First-principles data

formula & symmetry & method & result & measured \\
\hline
KLiZnS2(116) & No. 119 & r²SCAN+rVV10 & surface energy γ 0.56 J/m^2 & - \\
Hf3SnO8 & P2 & r2SCAN & enthalpy of formation -3.29 eV per atom & - \\
HfGe2O6 & No. 136 & r2SCAN & bulk modulus B_0 238 GPa & - \\
Tl2SeBr2Cl4 & No. 87 & HSEsol & calculated smallest direct gap 3.15 eV; calculated band gap in the presence of spin-orbit coupling 2.78 eV; crystallographic density D_x 5.27 g/cc; decomposition energy ΔE_d (compound minus competing phases) 6 meV per atom & - \\
CaC2 & I4/mmm & r2SCAN & enthalpy of formation -0.14 eV per atom & formation enthalpy -62.7 kJ/mol (298 K) \\
Lu2W3O12 (lutetium tungstate) & No. 60 & r2SCAN & crystallographic density D_x 5.29 g/cc; decomposition energy ΔE_d (compound minus competing phases) -5 meV per atom; cohesive energy (E_coh) 6.75 eV per atom & - \\
SrHfO3 & Pnma & r²SCAN+rVV10 & magnetic moment 0.00 μB/atom & - \\
CuCdF4 & No. 140 & r²SCAN+U & crystallographic density D_x 5.73 g/cc; decomposition energy ΔE_d (compound minus competing phases) -9 meV per atom & - \\